First-principles data

At the HISS level, S on Zn's site in zinc-blende ZnS [F-43m] (net spin 0 μB at charge 0 and 1 μB at charge -1) (remark: a lower electronic state was found; such values missed their lab check) shows an Eem for electron capture at q = 0 (vertical, if radiative) of 0.21 eV, a vertical optical transition energy for electron ionization at q = -1 of 2.87 eV, a photon energy of vertical emission on hole capture at charge -1, if radiative of 1.06 eV and a vertical valence-band-to-defect transition energy, initial charge 0 of 3.71 eV.
At the r2SCAN with HSE06 band edges + a polaron self-interaction correction level, a Rh atom occupying an Al lattice site (RhAl) in zinc-blende AlP (remark: such peaks were too low in GaN) shows a luminescence peak if a centre of charge +1 captures an electron radiatively of 1.10 eV.
At the r2SCAN+rVV10 level, the reaction N-H* + AlHMe2 → N-AlMe2* + H2 (first ligand exchange) on β-Si₃N₄(0001) (NH₂: 6.0/nm², NH: 6.0/nm²) (computational cell spanning 1.50 nm^2) shows a computed band gap of the thin slab before the reaction step (surface states included) of 3.70 eV, a computed energy gap of the thin slab including surface states at the reaction's saddle point of 4.05 eV and a computed post-reaction bandgap of the thin slab with surface states included and any volatile product desorbed of 3.64 eV.
At the r2SCAN+rVV10 level, Pca2₁ ZrO₂ with La on 6.25% and Nb on 6.25% of the cation sites ((001) film, εxx = εyy = +2%, single SQS cell (Zr₂₈La₂Nb₂O₆₄), lowest unconstrained switching pathway found, 32 f.u. switched) shows a transition-state volume per cation of 35.79 Å3 and a computed bandgap energy (at the transition state) of 3.81 eV.